Simulation summary

La2Rh2Au (110) surface in Cmmm, 11.4 Å film by BLYP → work function 2.40 eV
SrNiSi3 in I4mm, (100) surface, 12.4 Å film by MACE-MPA-0 (machine-learned potential) → surface energy σ 0.93 J/m²
ordered Cd0.75Hg0.25Se in Pmc21, neutral interstitial Hg, 32-atom cell, from the pure elements by MACE-MPA-0 (machine-learned potential) → formation energy E_f 1.44 eV
SnPtO4, neutral Sn vacancy defect in a sheet, 36-atom cell by r2SCAN+D3(BJ)-ATM → net spin magnetization integrated over the cell 4 μB, maximum spin magnetic moment on a single atom 0.409 μB